Calculated properties

formula	space group	case	theory	remark	surface energy σ [J m⁻²]
(11$\bar{2}$0)-oriented Ca1 Cl6 Cs1 Sb1 surface	P312	3.5-Å-thick slab	BLYP	doubtful: it includes the strain energy of another functional's geometry	0.1
Ni5Cu	P4/mmm	(110) surface, 6.9 Å film	SevenNet-0 (machine-learned potential)	-	1.8